Calculated properties

When the F6NaSb (110) surface [Fm-3m] (outermost layer 2 F, subsurface NaSbF2) is calculated with r2SCAN, the F surface-atom displacement along the outward normal, referenced to the slab center is 0.01 Å.
We ran r2SCAN on the Ni2Pr2Sn (011) surface [Immm] (outermost layer half a plane of Sn, subsurface PrNi) and found that its Sn surface-atom displacement along the outward normal, referenced to the slab center is -0.17 Å.